Calculated properties

Formula, Space group, Case, Functional, Strain normal to the (0001) plane [%]
Cs6OBr4, R-3c, -1.6% biaxial strain in the (0001) plane, PBE, 0.817
TiSiC2, P63mc, +2% biaxial strain in the (0001) plane, PBE, -1.890